According to r²SCAN+rVV10, Ba2HI2F (space group P-4m2) has a centroid of the Ba-projected phonon DOS of 90 1/cm, a centroid of the H-projected phonon DOS of 774 1/cm, a centroid of the I-projected phonon DOS of 73 1/cm and a centroid of the F-projected phonon DOS of 209 1/cm.